First-principles data

Calculations on the reaction Si-H* + AlMe3 → Si-Me* + AlHMe2 (ligand's swap with surface hydrogen) on (2×1) dimer reconstruction of silicon (100) bearing one chemisorbed hydrogen atom on each dimer atom (1.18 nm² cell) with r²SCAN+rVV10 yield a Si-C distance at the transition state (a bond that the reaction forms) of 2.42 Å, a Al-H distance at the transition state (a bond that the reaction forms) of 1.70 Å, a Si-H distance at the transition state (a bond that the reaction breaks) of 1.65 Å and a Al-C distance at the transition state (a bond that the reaction breaks) of 2.07 Å.